Relaxed structures from a DFT study of the gas-phase protolysis Ga(CH3)3 + HN(CH3)2 → Ga(N(CH3)2)(CH3)2 + CH4

They can include metastable forms and fragments. Learned potentials proposed many of the starting structures.

The reactants' complex (5 C, 1 Ga, 16 H and 1 N atoms, singlet), relaxed in ωB97X-D3(BJ):
23
pbc="F F F"
Ga 0.613 0.389 -0.656
C 0.203 -0.564 -2.361
H 0.806 -0.142 -3.184
H -0.854 -0.452 -2.66
H 0.431 -1.642 -2.32
C 0.232 2.348 -0.629
H -0.825 2.573 -0.853
H 0.48 2.823 0.335
H 0.831 2.861 -1.4
C 2.148 -0.273 0.429
H 3.092 -0.053 -0.098
H 2.217 0.213 1.417
H 2.125 -1.364 0.588
C -1.133 -1.759 0.57
H -2 -2.112 1.154
H -1.199 -2.145 -0.456
H -0.213 -2.151 1.027
N -1.055 -0.293 0.534
H -1.859 0.069 0.03
C -1.027 0.303 1.877
H -0.11 -0.022 2.387
H -1.899 -0.001 2.481
H -1.004 1.397 1.788
